{"formula": "Al2 Au1 Ca1 Pt1", "sg": "No. 129", "xc": "DFT (PBEsol)", "bulk modulus B_0 [GPa]": 101}
{"formula": "In3 Mg4 (0001) surface", "sg": "No. 176", "case": "5.3 Å slab", "xc": "HSE06 hybrid DFT", "density of electronic states g(E) within roughly 0.2 eV on either side of the Fermi level [states/eV per atom]": 0.465}
{"formula": "As2 Co1 La1 Rh1", "sg": "No. 129", "case": "point defect Ga_As (5-fold site), 12.5% Ga-doped", "xc": "HSE06 hybrid DFT", "density of electronic states g(E) within roughly 0.4 eV on either side of the Fermi level [states/eV per atom]": 0.323}
{"formula": "CuZn2AlTe4", "sg": "I-42m", "case": "In substituting for Al, 1 in 5", "xc": "r2SCAN+rVV10", "ΔE_sub [eV]": 0.3}
{"formula": "Hg4SeTe3", "sg": "Pmn21", "case": "neutral H interstitial, 32-atom cell", "xc": "r2SCAN meta-GGA", "computed energy separation between the highest filled and lowest empty states [eV]": 0.000}
{"formula": "Ba1 O4 Y2", "sg": "No. 63", "xc": "sX-LDA", "computed largest energy gap near the Fermi level [eV]": 4.185, "computed energy separation between the highest filled and lowest empty states [eV]": 4.185}
{"formula": "Ga3 In1 Pt4 Y2", "sg": "No. 115", "xc": "DFT (PBEsol)", "density of electronic states g(E) within roughly 0.4 eV on either side of the Fermi level [states/eV per atom]": 0.484}
{"formula": "Ag1 Ba1 Na1 S4 Sn1", "sg": "No. 82", "case": "point defect As_S, 6.25% As-doped", "xc": "r2SCAN meta-GGA", "total spin moment per cell [μ_B]": 1, "max. atomic spin moment m_s [μ_B]": 0.277}
{"formula": "zircon-type HfSiO4", "case": "point defect K_Hf, 1 in every 8 substituted", "xc": "DFT-LDA", "total spin moment per cell [μ_B]": 2.93, "max. atomic spin moment m_s [μ_B]": 0.162}
{"formula": "Cl4 F2 K2 Ru1", "sg": "No. 12", "case": "point defect V_Ru (q = 0), relative to the pure elements, supercell of 36 atoms", "xc": "N12", "remark": "doubtful: it includes the strain energy of another functional's geometry", "formation enthalpy [eV]": 6.4}
{"formula": "Bi1 Sb1 Se1 Te2", "case": "point defect Sn_Sb in a sheet, 1 in every 7 substituted", "xc": "r2SCAN meta-GGA", "remark": "doubtful", "ionisation energy [eV]": 5.1}
{"formula": "MgRuNi2C", "sg": "P4/mmm", "case": "Co substituting for Ru, 1 in 6", "xc": "HSE06 hybrid DFT", "remark": "doubtful: the average over energy may be far from the value at the Fermi level itself, and can even change the other way", "density of electronic states g(E) within roughly 0.4 eV on either side of the Fermi level [states/eV per atom]": 0.159}
{"formula": "Pd4Ag3", "sg": "I4/mmm", "xc": "rev-vdW-DF2", "density of electronic states g(E) within roughly 0.2 eV on either side of the Fermi level [states/eV per atom]": 0.931}
{"formula": "As6 Ca3 Hf1 Sc2", "sg": "No. 12", "xc": "r2SCAN meta-GGA", "atomic volume [Å³/atom]": 23}
{"formula": "Cd3 Cl3 P1", "sg": "No. 6", "case": "point defect Al_Cd (site 2 of 3), 1 in every 12 substituted", "xc": "HSE06 hybrid DFT", "ΔE_sub [eV]": 0.4}
{"formula": "Ga5AlPSb5", "sg": "P1", "case": "neutral P-on-Ga antisite (site 4 of 5), 24-atom cell, from the pure elements", "xc": "r2SCAN meta-GGA", "remark": "doubtful", "formation enthalpy [eV]": 2.0}
{"formula": "Hg1 Mg3 S4", "sg": "No. 31", "case": "point defect P_S (site 1 of 3), 1 in every 16 substituted", "xc": "r2SCAN meta-GGA", "computed largest energy gap near the Fermi level [eV]": 1.555, "computed energy separation between the highest filled and lowest empty states [eV]": 0.731}
{"formula": "NaLiMnS2", "sg": "P1", "case": "neutral Li-on-Na antisite, 30-atom cell, from the pure elements", "xc": "r2SCAN meta-GGA", "formation enthalpy [eV]": 0.0}
{"formula": "Co1 Mo5 Ru8", "sg": "No. 8", "case": "point defect W_Mo (next to 8 Mo and 4 Ru), 1 in every 15 substituted", "xc": "DFT (PBEsol)", "density of electronic states g(E) within roughly 0.4 eV on either side of the Fermi level [states/eV per atom]": 0.993}
{"formula": "CdN6", "sg": "C2", "xc": "SOGGA", "atomic volume [Å³/atom]": 14}
{"formula": "Ga2 Ni5 Pt1", "sg": "No. 139", "case": "point defect V_Ni (q = 0) (next to 4 Ga and 8 Ni), relative to the pure elements, supercell of 32 atoms", "xc": "r2SCAN meta-GGA", "formation enthalpy [eV]": 1.4}
{"formula": "Al2 Ga1 Y1", "sg": "No. 123", "case": "point defect Pb_Al, 1 in every 16 substituted", "xc": "DFT-LDA", "remark": "doubtful: it includes the strain energy of another functional's geometry", "ΔE_sub [eV]": 0.6}
{"formula": "Mo5 Nb4 W1", "sg": "No. 123", "xc": "SevenNet-0 (machine-learned potential)", "C44 [GPa]": 24.87, "Poisson's ratio from the Hill-averaged bulk and shear moduli": 0.435, "longitudinal sound velocity v_l (polycrystalline) [km/s]": 5.126, "transverse sound velocity v_t of the polycrystalline aggregate [km/s]": 1.736, "elastic Debye temperature θ_D [K]": 229.2}
{"formula": "Ga10 La2 Ni1", "sg": "No. 139", "case": "point defect V_Ga (q = 0) (site 1 of 4), 26-atom host supercell", "xc": "r2SCAN meta-GGA", "average outward displacement of the defect's nearest neighbors [Å]": -0.162, "largest host-atom relaxation distance [Å]": 0.163}